PBE gives BST50 in P4/mmm, no. 123 (+1.6% [001] uniaxial strain) an E(ε) − E(0) of 2.248 meV per atom and a σ_uniaxial (tensile > 0) of 3.567 GPa. PBEsol gives Zn₃SSe₂ in I4̄m2, no. 119 (under uniaxial strain of -3% in the [001] direction, other dimensions fixed) an E(ε) − E(0) of 6.217 meV per atom and a σ_uniaxial (tensile > 0) of -2.936 GPa.